Simulation summary

free-standing (1̄11) slab of monoclinic (P21/c) Hf₀.₅Zr₀.₅O₂ with 6 cation layers, Hf and Zr in alternate planes, bare, doped with 1 Ti for Hf per 44 Å² cell, dopants in the outermost cation layer / PBEsol on r2SCAN+rVV10 geometries (remark: not checked against measurements) / solution energy relative to rutile TiO₂ and monoclinic HfO₂: 0.056 eV per Ti / Δ(E_vac,near − E_vac,far) on doping (faces near to and far from the dopants): 0.17 eV